First-principles data

## monoclinic EuI2, Te(I) defect (4-fold site), 1 out of 16
PBEsol results
total magnetization of the cell: 55 Bohr magnetons
maximum site-projected spin moment: 6.868 Bohr magnetons

## Hf2S2TeSe in Imm2
HSE06 results
remark: doubtful: it includes the strain energy of another functional's geometry
E_f: -1.47 eV per atom